Calculated properties

* C6H18Cl2CoN18O4 [P1]: r2SCAN+rVV10 average Bader volume per Co atom 8.9 Å³, average Bader volume per C atom 6.6 Å³, average Bader volume per O atom 15.8 Å³, average Bader volume per N atom 12.5 Å³, average Bader volume per H atom 3.6 Å³, average Bader volume per Cl atom 19.1 Å³
* LiAg2Ge [Fm-3m]: r2SCAN average Bader volume per Li atom 3.5 Å³, average Bader volume per Ag atom 20.7 Å³, average Bader volume per Ge atom 19.4 Å³